DFT results

| Compound | Symmetry | Case | observed | Theory | Result |
|---|---|---|---|---|---|
| ScCo2Si2 | I4/mmm | - | - | r2SCAN | magnetic moment 0.0 Bohr magnetons per atom |
| Ca₂SnS₄ | Ama2 | - | Ca2SnS4 (orthorhombic, Pnma): density = 2.9256 g/cm³ (calculated from X-ray cell) | r²SCAN+rVV10 | calculated density 3.21 g/cm3; energy above the convex hull of competing phases 79 meV atom⁻¹; atomisation energy per atom 4.45 eV/atom |
| Ca₃GaN | Pm-3m | compare: mixture | - | PBEsol against the same mixture | energy above the competing phase assemblage at the GGA-PBEsol level 49 meV atom⁻¹ |
| BaMgGe | P4/nmm | - | density = 4.56 g/cm³ (anti-PbFCl type, from cell volume, X-ray) | r²SCAN+rVV10 | calculated density 4.58 g/cm3; energy above the convex hull of competing phases -102 meV atom⁻¹; atomisation energy per atom 3.36 eV/atom; D(E_F) 0.08 per eV per atom |
| Ta₃NbN₆ | Cmm2 | - | - | r2SCAN | calculated density 11.69 g/cm3; energy above the convex hull of competing phases 70 meV atom⁻¹; atomisation energy per atom 7.12 eV/atom; D(E_F) 0.21 per eV per atom |
| SrMgZn₄P₄ | P2₁/m | - | - | r2SCAN | magnetic moment 0.0 Bohr magnetons per atom |
| WNiIr₂ | Cmcm | - | - | PBEsol | calculated density 19.29 g/cm3; D(E_F) 0.96 per eV per atom |
| skutterudite RhSb₃ | - | - | density = 7.9 g/cm³ (skutterudite, 298 K, X-ray density) | r2SCAN | calculated density 7.70 g/cm3; energy above the convex hull of competing phases -65 meV atom⁻¹; atomisation energy per atom 3.71 eV/atom; D(E_F) 0.00 per eV per atom |
| MgPdAg | Cmmm | - | - | r2SCAN | volume 16 Å³ per atom |
| SiH | P2₁/m | - | - | r²SCAN+rVV10 | calculated density 1.70 g/cm3; atomisation energy per atom 3.53 eV/atom |
| CsCl-type BaTe | - | - | - | r²SCAN+rVV10 | largest principal effective mass of holes 0.33 m_e; energy separation between the highest and second-highest valence bands at the VBM k-point 2.09 eV; smallest vertical gap to the next band up among states near the conduction band edge 0.00 eV; smallest energy separation to the next band among states near the valence band maximum 1.90 eV |
| Y2RhIr | Fm-3m | - | - | anisotropic Eliashberg theory in r²SCAN | anisotropic Eliashberg T_c (r2SCAN) 0.0 K |
| NaBa₂O | Cmme | - | - | isotropic Eliashberg theory in PBEsol | superconducting transition temperature from isotropic Eliashberg theory 0.0 K |
| Li₂PdPt | P-3m1 | - | - | r2SCAN | phonon-limited resistivity along the most conductive direction at room temperature 3.22 μΩ cm; resistivity anisotropy ρ_max/ρ_min 3.66; phonon-limited resistivity at 77 K from the Ziman formula (r2SCAN) 0.70 μΩ cm; temperature coefficient of the phonon-limited resistivity at room temperature in r2SCAN 0.36 % per K; Drude relaxation time at room temperature (r2SCAN) 27.6 fs; ħω_p (r²SCAN) 6.46 eV |
| 6H-RbMgCl₃ | P6₃/mmc | - | - | at 0 K, the Pockels tensor | maximum clamped Pockels coefficient r^S 0.00 pm/V; max. n³r^S/ε (ε parallel to the field) 0.00 pm/V; clamped (n³r)_max 0.0 pm/V |
| KCaCoH₆ | F-43m | - | - | r2SCAN | maximum electromechanical coupling coefficient k_t² 8.5 %; d_33,max 17.9 pC/N; highest longitudinal piezoelectric stress constant 0.74 C/m2; largest thin-film transverse piezoelectric coefficient e31,f 0.78 C/m2; highest longitudinal piezoelectric g constant 172.1 mV m/N; (e31,f²/ε)_max 6.5 GPa |
| BaCa(CO3)2 | R32 | - | - | r2SCAN | magnetic moment 0.0 Bohr magnetons per atom |
| Mg₂Ga₅ | I4/mmm | - | - | r2SCAN | volume 19 Å³ per atom |
| elpasolite Cs₂KCoF₆ | - | - | - | HSE06 | calculated band-gap energy 5.4 eV |
| NaYGe | F-43m | temperature: 300, grain: 50 | - | Boltzmann equation in PET-MAD, on a structure that the potential relaxed and DFT didn't | proportion of lattice thermal conductivity due to interband phonon tunnelling at room temperature (Boltzmann transport, machine-learned interatomic potential) 1 %; 4ph share of the total scattering rate of heat-carrying phonons at room temperature (phonon BTE with an ML potential) 4 %; MLIP-BTE mean free path Λ_50 at 50% thermal conductivity accumulation at room temperature 54.3 nm; direction-averaged κ_L for 50 nm grains at room temperature from the phonon BTE with an MLIP 4.75 W/m·K |
| TaSe₂Br₂ | C2/m | - | - | r²SCAN+rVV10 | calculated Kane energy at the minimum direct band gap 0.05 eV |
| Na₂TlTaSe₄ | Fmm2 | - | - | r2SCAN | clamped-ion dielectric permittivity ε(∞) 5.92; wavenumber of the softest optical phonon 25 cm⁻¹; wavenumber of the highest vibrational mode at the Brillouin zone center with TO–LO splitting 287 cm⁻¹; maximum principal refractive index n_max 2.52; average transverse effective charge of thallium 2.22 e |
| RbYS₂ | R-3m | - | - | r2SCAN | clamped-ion dielectric permittivity ε(∞) 4.41; wavenumber of the softest optical phonon 78 cm⁻¹; highest phonon frequency 314 cm⁻¹ |
| Zr₇Ga | C2/c | - | - | r2SCAN | rms group velocity of electrons at the Fermi energy 1.91 10⁵ m/s |
| HfO(C4O4) | P4/m | - | - | r2SCAN | clamped-ion dielectric permittivity ε(∞) 3.45 |
| Na₂(NO₃)(OH) | P1 | - | - | r²SCAN+rVV10 | volume 12 Å³ per atom |
| Rb₂BaBiH | P4/mmm | - | - | r2SCAN | heat of formation -0.6 eV/atom |
| CaZnAs₄ | F222 | - | - | r2SCAN | heat of formation -0.5 eV/atom |
| Be7Al2S10 | C2 | - | - | r2SCAN | static k value 8 |
| Si3(BO3)N3 | P63/m | - | - | r2SCAN | calculated density 2.79 g/cm3; energy above the convex hull of competing phases 134 meV atom⁻¹; atomisation energy per atom 6.27 eV/atom |
| CsPdPtSe₃ | C2/m | - | - | r²SCAN+rVV10 | static k value 11 |
| 2H-LiNbSe₂ | - | - | - | DD-r²SCANH with spin-orbit coupling | calculated band-gap energy 1.1 eV |